Compound  Space group  System  Theory  Remark  G_ball (ΔE_F = -0.2 eV) [G₀]  G_ball (ΔE_F = -0.1 eV) [G₀]  G_ball (ΔE_F = +0.1 eV) [G₀]  G_ball (ΔE_F = +0.2 eV) [G₀]
ZrSi2  Cmcm, no. 63  suspended 0.42 nm diameter [001]-oriented nanowire, 3-atom ZrSi2 repeat unit, axial transport at 300 K  PBEsol on rescaled r2SCAN geometries  not checked against measurements; another spin state competes  1.87  1.54  2.01  2.79